We ran HSE06 on YSc<sub>3</sub>Ni<sub>4</sub> (space group R-3m) (remark: doubtful: it includes the strain energy of another functional's geometry) and found that its heat of formation is -0.46 eV per atom. We ran AM05 on Pt<sub>4</sub>NiCo<sub>5</sub> (space group Cmmm) (remark: doubtful: it includes the strain energy of another functional's geometry) and found that its heat of formation is -0.03 eV per atom. When H4MnS2Cl2 (space group C2/m) is calculated with rev-vdW-DF2, the heat of formation is -0.46 eV per atom. When SrNi4Sn2 (space group I4/mcm) is calculated with GGA-PBEsol, the heat of formation is -0.35 eV per atom. When Hf3C2Si (space group P63/mmc) is calculated with vdW-DF3-opt2 (remark: doubtful: it includes the strain energy of another functional's geometry), the heat of formation is -0.95 eV per atom. We ran optB88-vdW on Sr<sub>3</sub>Au<sub>2</sub>Sn<sub>2</sub> (space group C2/m) (remark: doubtful: it includes the strain energy of another functional's geometry) and found that its heat of formation is -0.73 eV per atom. We ran rev-vdW-DF2 on TiZnGa (space group P-6m2) (remark: doubtful: it includes the strain energy of another functional's geometry) and found that its heat of formation is -0.33 eV per atom. When MgScTi4Co6 (space group I4/mmm) is calculated with MACE-MPA-0 (machine-learned potential), the heat of formation is -0.37 eV per atom. When AgHgSI (space group Pmma) is calculated with r²SCAN, the heat of formation is -0.34 eV per atom. We ran SevenNet-0+D3(BJ) (machine-learned potential) on Cs<sub>2</sub>Li<sub>2</sub>SiO<sub>4</sub> (space group P-1) and found that its heat of formation is -2.30 eV per atom. We ran GGA-PBEsol on Ba4As (space group Pm-3m) and found that its heat of formation is -0.44 eV per atom. We ran PET-OMat-S (machine-learned potential) on In<sub>3</sub>B<sub>2</sub>PAs<sub>4</sub> (space group Imm2) and found that its heat of formation is 0.14 eV per atom. We ran PET-OMat-S (machine-learned potential) on Cu<sub>2</sub>Al<sub>4</sub>AsPSe<sub>4</sub> (space group C222) and found that its heat of formation is -0.59 eV per atom. We ran r²SCAN on NbRu4CuAl4 (space group Amm2) and found that its heat of formation is -0.65 eV per atom. We ran MACE-MPA-0 (machine-learned potential) on Bi3CuGeSe7 (space group P63) and found that its heat of formation is -0.30 eV per atom. When ZrTi4 (space group I4/m) is calculated with PET-MAD-S 1.6 (machine-learned potential), the heat of formation is 0.08 eV per atom. We ran r2SCAN+rVV10 on Rb<sub>2</sub>Cu<sub>2</sub>ZrS<sub>4</sub> (space group C2/m) and found that its heat of formation is -1.35 eV per atom. We ran r2SCAN+D3(BJ) on an ultrathin sheet of Ta<sub>5</sub>Te<sub>2</sub> (space group I4/mmm) (1 layer) and found that its heat of formation is -0.14 eV per atom. When Mg2LaPt (space group Cmcm) is calculated with r²SCAN, the heat of formation is -0.75 eV per atom. We ran vdW-DF-cx on Ta<sub>4</sub>NbIr<sub>5</sub> (space group P4/mmm) (remark: doubtful: it includes the strain energy of another functional's geometry) and found that its heat of formation is -0.58 eV per atom. We ran r2SCAN+SOC on SrCaIrAuIn<sub>4</sub> (space group P1) (remark: doubtful: it includes the strain energy of another functional's geometry) and found that its heat of formation is -0.59 eV per atom. When ZrS<sub>2</sub>Br<sub>2</sub> (space group P-1) is calculated with LDA (remark: doubtful: it includes the strain energy of another functional's geometry), the heat of formation is -1.46 eV per atom. When Ga<sub>2</sub>AlNP<sub>2</sub> (space group P3m1) is calculated with SCAN (remark: doubtful: it includes the strain energy of another functional's geometry), the heat of formation is -0.40 eV per atom. When Sr<sub>8</sub>SiGe<sub>3</sub>O<sub>16</sub> (space group P1) is calculated with AM05 (remark: doubtful: it includes the strain energy of another functional's geometry), the heat of formation is -2.76 eV per atom.